Simulation summary

gaseous IrOCl4 (name: tetrachlorooxoiridium) was studied in ωB97M-V//ωB97X-D3(BJ) (remark: not checked against measurements; spin-contaminated), where its E(neutral) − E(anion) with both at the neutral equilibrium geometry equals 4.28 eV.
Within B2GP-PLYP-D3(BJ)//ωB97X-D3(BJ), gaseous ReO2 (name: rhenium dioxide) (remark: not checked against measurements) is found to have an E(neutral) − E(anion) with both at the neutral equilibrium geometry of 2.40 eV, an AEA of 2.44 eV and a vertical detachment energy of the anion of 2.46 eV.
gaseous SiFBrI2 (name: bromofluorodiiodosilane) was studied in PBE0-D3(BJ)//ωB97X-D3(BJ) (remark: not checked against measurements), where its E(neutral) − E(anion) with both at the neutral equilibrium geometry equals 0.39 eV, its AEA equals 1.61 eV and its vertical detachment energy of the anion equals 2.78 eV.
Within ωB97M-V//ωB97X-D3(BJ), gaseous GeF2I2 (name: difluorodiiodogermane) (remark: not checked against measurements; probably a little low, as the bonds to iodine come out too short) is found to have an E(neutral) − E(anion) with both at the neutral equilibrium geometry of 1.08 eV and a vertical detachment energy of the anion of 3.43 eV.